r2SCAN+rVV10 run on monoclinic Bi₂MgS₄ [C2/m, No. 12] finished: mass density = 5.27 g/cc, signed distance to the hull of all other phases (positive above) = 22 meV/atom, E_coh = 3.52 eV atom⁻¹
DFT-PBEsol run on orthorhombic ZrAl₆ [Cmmm, No. 65] finished: mass density = 3.60 g/cc, N(EF) = 0.37 per eV per atom